Calculated properties

| formula | symmetry | system | theory | remark | electron work function [eV] |
|---|---|---|---|---|---|
| CN | Pnnm | (010) surface, 10.6 Å film | TASK | doubtful | 3.94 |